First-principles data

Sn_Si (site 1 of 2) in Al6La2PtSi4 [R-3m] (substituted fraction x = 1/16) was studied in r²SCAN, where its D(E) averaged from about 0.4 eV below to about 0.4 eV above E_F equals 0.266 states/eV per atom.

Ta_Nb in Al4Nb2Y [I4/mmm] (substituted fraction x = 1/8) was studied in OFR2, where its D(E) averaged from about 0.4 eV below to about 0.4 eV above E_F equals 0.581 states/eV per atom.

Within HSE06, neutral O_i in MoRh2 [Cmcm] (36-atom simulation cell) is found to have a D(E) averaged from about 0.4 eV below to about 0.4 eV above E_F of 0.535 states/eV per atom.

Within r²SCAN, AlCuGa2Ir4 [Amm2] is found to have a D(E) averaged from about 0.4 eV below to about 0.4 eV above E_F of 0.347 states/eV per atom and a ΔH_mix relative to Ir4CuGa3 (I4/mmm) and Ir4CuAl3 (I4/mmm) of 2.697 meV/atom.

Within r²SCAN, neutral v_V in MoV4Zr [F-43m] (24-atom simulation cell) is found to have a D(E) averaged from about 0.4 eV below to about 0.4 eV above E_F of 1.159 states/eV per atom.

Within AM05, MoNb14Rh [P4/mmm] is found to have a D(E) averaged from about 0.4 eV below to about 0.4 eV above E_F of 1.061 states/eV per atom.

Within PBEsol, neutral V_Ag (11-fold site) in Ag3Au2La4 [P-3m1] (36-atom simulation cell) is found to have a D(E) averaged from about 0.4 eV below to about 0.4 eV above E_F of 0.797 states/eV per atom.

Within rev-vdW-DF2, Zn substituting for Mg (site 1 of 3) in Ca6Mg5Al [C2/m] (1 in 10) is found to have a D(E) averaged from about 0.4 eV below to about 0.4 eV above E_F of 0.747 states/eV per atom.

Within PBEsol, Al8CuPtRh2 [C222] is found to have a D(E) averaged from about 0.4 eV below to about 0.4 eV above E_F of 0.415 states/eV per atom.

Within OFR2, tantalum [Fd-3m] is found to have a D(E) averaged from about 0.4 eV below to about 0.4 eV above E_F of 1.094 states/eV per atom.

Within rev-vdW-DF2, Ni3Au3InSn5 [P3m1] is found to have a D(E) averaged from about 0.4 eV below to about 0.4 eV above E_F of 0.452 states/eV per atom.

Within r²SCAN, neutral Al_Zr (site 1 of 3) in Al2C2CrZr3 [P3m1] (32-atom simulation cell) is found to have a D(E) averaged from about 0.4 eV below to about 0.4 eV above E_F of 0.381 states/eV per atom, a spin polarization near E_F of 10.65 %, a total spin magnetic moment of the cell of 8.018 μB and a maximum local spin moment of 2.234 μB.

Neutral Y_i in As6La5Y [C2/m] (36-atom simulation cell) was studied in MS1, where its D(E) averaged from about 0.4 eV below to about 0.4 eV above E_F equals 0.234 states/eV per atom.

Al3Hf3Rh2 [P-62m] was studied in HISS, where its D(E) averaged from about 0.4 eV below to about 0.4 eV above E_F equals 0.347 states/eV per atom.

Zr_Nb (site 2 of 2) in HfN6Nb2V3 [P3m1] (substituted fraction x = 1/8) was studied in r2SCAN+rVV10, where its D(E) averaged from about 0.4 eV below to about 0.4 eV above E_F equals 0.366 states/eV per atom.

Within r²SCAN, neutral O_i in CuGe2P3 [Imm2] (30-atom simulation cell) is found to have a D(E) averaged from about 0.4 eV below to about 0.4 eV above E_F of 0.082 states/eV per atom.

Within LDA (VWN), Al3Cu2Sc [P6/mmm] is found to have a D(E) averaged from about 0.4 eV below to about 0.4 eV above E_F of 0.318 states/eV per atom.

Ta substituting for Ti in Ti2NbMn3 [P4/mmm] (1 in 8) was studied in r²SCAN (remark: doubtful), where its D(E) averaged from about 0.4 eV below to about 0.4 eV above E_F equals 0.660 states/eV per atom, its spin polarization near E_F equals -44.75 %, its total spin magnetic moment of the cell equals 7.012 μB and its maximum local spin moment equals 2.737 μB.

Within LDA, TiW6 [R-3m] is found to have a D(E) averaged from about 0.4 eV below to about 0.4 eV above E_F of 0.471 states/eV per atom.

Pb substituting for Al (next to 5 Al, 4 Co and 1 Sc) in ScCo4Al8 [Immm] (1 in 16) was studied in HSE06, where its D(E) averaged from about 0.4 eV below to about 0.4 eV above E_F equals 0.373 states/eV per atom.

Bi substituting for Sb in CaPtSb [Pnma] (1 in 8) was studied in HSE06, where its D(E) averaged from about 0.4 eV below to about 0.4 eV above E_F equals 0.319 states/eV per atom.

A neutral Si vacancy in RuCo3Si4 [P4/mmm] (32-atom cell) was studied in r²SCAN, where its D(E) averaged from about 0.4 eV below to about 0.4 eV above E_F equals 0.325 states/eV per atom, its spin polarization near E_F equals 21.10 %, its total spin magnetic moment of the cell equals 8.13 μB and its maximum local spin moment equals 0.895 μB.

Within SCAN, Sc_Nb in C40 niobium disilicide (16.7% Sc-doped) is found to have a D(E) averaged from about 0.4 eV below to about 0.4 eV above E_F of 0.255 states/eV per atom.

Ni2Au2In [C2/c] was studied in r2SCAN+SOC, where its D(E) averaged from about 0.4 eV below to about 0.4 eV above E_F equals 0.628 states/eV per atom.

Within HSEsol, neutral O_i in AlMo2W [P42/mmc] (32-atom simulation cell) is found to have a D(E) averaged from about 0.4 eV below to about 0.4 eV above E_F of 0.362 states/eV per atom.

Within HSE06, neutral V_In in As3Ga3InN [Pm] (32-atom simulation cell) is found to have a D(E) averaged from about 0.4 eV below to about 0.4 eV above E_F of 0.207 states/eV per atom.

Co substituting for Mn in ZrTi3Mn2 [P4/mmm] (25% Co) was studied in r2SCAN+rVV10, where its D(E) averaged from about 0.4 eV below to about 0.4 eV above E_F equals 0.867 states/eV per atom.

Within r²SCAN, Ag_Cu (4-fold site) in Cu3GaGe4Y2 [C222] (substituted fraction x = 1/9) is found to have a D(E) averaged from about 0.4 eV below to about 0.4 eV above E_F of 0.207 states/eV per atom.

Within PBEsol, Au_Co (site 1 of 5) in Co5Fe3 [P3m1] (5% Au-doped) (remark: doubtful) is found to have a D(E) averaged from about 0.4 eV below to about 0.4 eV above E_F of 1.325 states/eV per atom, a spin polarization near E_F of -11.32 %, a total spin magnetic moment of the cell of 38.3 μB and a maximum local spin moment of 2.252 μB.

Li_Au in AsAuC2Ti4 [P-6m2] (substituted fraction x = 1/4) was studied in HSE06, where its D(E) averaged from about 0.4 eV below to about 0.4 eV above E_F equals 0.486 states/eV per atom.

Within TPSS, Cd_Pd (next to 7 Au, 3 Cu and 2 Pd) in Au2CuPd2 [C2/m] (25% Cd-doped) is found to have a D(E) averaged from about 0.4 eV below to about 0.4 eV above E_F of 0.385 states/eV per atom.

Sb_Ge (site 2 of 5) in Ge5Sn2 [P-1] (substituted fraction x = 1/20) was studied in r2SCAN+D3(BJ)+SOC, where its D(E) averaged from about 0.4 eV below to about 0.4 eV above E_F equals 0.163 states/eV per atom.